Computed values

RPBE run on HfCu₄In (P6̄m2, No. 187), (0001) facet finished: adsorption energy of OH by RPBE = -0.46 eV, adsorption energy of Cl by RPBE = -1.33 eV, adsorption energy of Cl less that of OH by RPBE = -0.87 eV